First-principles data

Formula	Space group	System	observed	Functional	Remark	CBM depth below vacuum [eV]
zircon-type hafnium orthosilicate	-	(110)-oriented surface, 4.7 Å thick	-	HSE06@PBE	-	3.44
GaSe	P-6m2	sheet, 1 layer	GaSe (phase not stated): electron affinity 3.35 eV	PBE+D3(BJ)	-	3.80
HfSSe	P$\bar{3}$m1	two-dimensional (2D) nanosheet, layer count 2	-	HSE03	-	4.96
trilithium bismuthide (Li$_{3}$Bi)	-	(0001) thin film, roughly 8 angstroms thick	-	PBEsol+D3(BJ)	-	2.17
tantalum(V) oxide (Ta$_{2}$O$_{5}$)	Cmmm	(010)-oriented surface, 19.5 Å thick	Ta2O5 (phase not stated): electron affinity 3.3 eV	PBEsol	-	4.72
cubic strontium difluoride	-	(110)-oriented surface, 10.2 Å thick	-	r2SCAN	-	0.51
SnGeSb$_{2}$Te$_{5}$	Cm	(010)-oriented surface, 12.4 Å thick	-	r2SCAN	-	3.97
chromium sulfur bromide (CrSBr)	-	two-dimensional (2D) nanosheet	-	rev-vdW-DF2	-	5.44
gallium(III) phosphide (GaP)	-	(110)-oriented surface, 5.8 Å thick	electron affinity 3.45 eV (single crystal, (110) face, cleaved surface, approximate preliminary value, photoemission)	LDA	-	5.26
ordered GaS$_{0.5}$Se$_{0.5}$	-	two-dimensional (2D) nanosheet	-	PBE	doubtful	4.17
ordered CdS$_{0.8}$Se$_{0.2}$	R3m	(11$\bar{2}$0)-oriented surface, 6.3 Å thick	-	r2SCAN	-	3.96
ordered Ga$_{0.4}$Al$_{0.6}$Sb	R3m	(11$\bar{2}$0)-oriented surface, 6.6 Å thick	-	PBE	-	4.70